First-principles data

Crystal & System & Theory & Remark & Result \\
\hline
reaction Si2H6* → 2 SiH3* on Ni-terminated δ-Ni2Si(100) (axes b < a < c) & - & RPBE//rev-vdW-DF2 & not checked against measurements & reaction energy (each species adsorbed separately) -0.66 eV \\
Zn(C₂H₅)₂F(a) + MoO₂F(a) → MoO₂(C₂H₅)F(a) + Zn(C₂H₅)F(a) on a Mo(110) surface & - & RPBE//rev-vdW-DF2 & this method puts whole depositions too far uphill; a bond is so stretched that an adsorbate may be little more than its pieces & reaction energy (each species adsorbed separately) 0.13 eV \\
reaction Ir(Me-amd)(CO)2* + O* → Ir(Me-amd)(CO)* + CO2* on Ir(111) & Me-amd: N,N'-dimethylacetamidinate & r²SCAN+rVV10//rev-vdW-DF2 & this method puts whole depositions too far uphill & reaction energy (each species adsorbed separately) 0.47 eV \\
reaction NiCp(NO)* + H* → Ni(NO)* + CpH* on Si-terminated NiSi2(111) & - & RPBE//rev-vdW-DF2 & this method puts whole depositions too far uphill & reaction energy (each species adsorbed separately) -0.55 eV \\
the reaction SiF3* → SiF2* + F* on Si-terminated hexagonal MoSi2(10-11) & - & RPBE//rev-vdW-DF2 & not checked against measurements & reaction energy (each species adsorbed separately) -0.05 eV \\
amorphous SiO₂ with 4.1×10¹⁴ OH/cm² & reaction O-H* + PH3 → O-PH2* + H2, 1.45 nm² cell & ωB97M-V//r²SCAN+rVV10 & not checked against measurements; one patch of a glass that a learned potential made; the slab has a lower form & reaction energy (from the separated reactants to the adsorbed products) 0.05 eV; reaction energy (from the separated reactants to the separated products) 0.13 eV; desorption energy of the gaseous product 0.08 eV \\
H-passivated Si(110) with a single H bonded to every outermost Si atom & reaction Si-H* + SiH3Cl → Si-Cl* + SiH4, 1.25 nm² cell & rev-vdW-DF2//r²SCAN+rVV10 & not checked against measurements & reaction energy (from the separated reactants to the adsorbed products) -0.21 eV; reaction energy (from the separated reactants to the separated products) -0.08 eV; desorption energy of the gaseous product 0.12 eV \\
H elimination from cyclo[CH₂CH₂CH₂CH₂CH]* to give cyclo[CH₂CH₂CH₂CHCH]* + H* on the Si-terminated (011) face of IrSi (b < a < c) & - & r²SCAN+rVV10//rev-vdW-DF2 & not checked against measurements & reaction energy (each species adsorbed separately) 0.25 eV \\
reaction Ru(Me-amd)* → Ru* + Me-amd* on Ru(0001) & Me-amd: N,N'-dimethylacetamidinate & optB88-vdW//rev-vdW-DF2 & this method puts whole depositions too far uphill & reaction energy (each species adsorbed separately) -0.20 eV \\
unpassivated Cu(111) surface & reaction MoO2Cl* → MoO2* + Cl* (further dissociation; following MoO2Cl2 → MoO2Cl* + Cl*; the grafted Mo is bonded to three Cu of the surface), 0.88 nm² cell & RPBE//r²SCAN+rVV10 & not checked against measurements & reaction energy 1.02 eV \\
otherwise hydrogen-terminated 4H-SiC(000-1) surface with steps one bilayer high & reaction B(CH3)3(g) → B(CH3)2* + CH3* (dissociative adsorption; B(CH3)2 goes to the C atom and CH3 to the Si atom) at an atom of a step's edge and the lower terrace's nearest (bare Si and bare C), 2.62 nm² cell & HSE06-D3(BJ)//r²SCAN+rVV10 & not checked against measurements & reaction energy (from the separated reactants to the product) -2.27 eV \\
CHCHCH(a) → C₂H₂(a) + CH(a), NiAl(110), Al/Ni termination & - & optB88-vdW//rev-vdW-DF2 & not checked against measurements & reaction energy (each species adsorbed separately) 0.09 eV \\
amorphous Si3N4 with 4.3 NH2 and 4.3 NH per nm² & reaction N-H* + Ru(tmm)(CO)3 → N-Ru(CO)3(tmm·H)* (Ru(tmm)(CO)3 = tricarbonyl(trimethylenemethane)ruthenium), 1.16 nm² cell & optB88-vdW//r²SCAN+rVV10 & not checked against measurements; its edge-sharing tetrahedra may be unusually reactive; one patch of a glass that a learned potential made; the reference surface relaxed to a lower form; the slab has a lower form & reaction energy (from the separated reactants to the adsorbed products) -0.51 eV \\
breakup of surface-bound SiH₃F into surface-bound SiH₂F and H fragments on (021)-oriented, Si-terminated C49 TiSi₂ (crystal axes chosen so that a < c < b) & - & r²SCAN+rVV10//rev-vdW-DF2 & not checked against measurements & reaction energy (each species adsorbed separately) -1.11 eV \\
bond cleavage in CH₂C(CH₂)NH₂* yielding CH₂C(CH)NH₂* and H* on the Mo/N-terminated (001) facet of β-phase Mo₂N & - & rev-vdW-DF2 & not checked against measurements; the program warned about an electronic state & reaction energy (each species adsorbed separately) -0.22 eV \\
CH₃CHOH(ads) → CH₃CHO(ads) + H(ads) on the Rh(111) surface & - & RPBE//rev-vdW-DF2 & not checked against measurements & reaction energy (each species adsorbed separately) -0.12 eV \\